Sc$_3$Co$_3$Ge$_2$As in P-62m, hexagonal by DFT-PBEsol → net spin moment 0.00 μB/atom
Cu$_2$NiWS$_5$ in P2$_1$/m, monoclinic by HSE06+D3 → net spin moment 0.00 μB/atom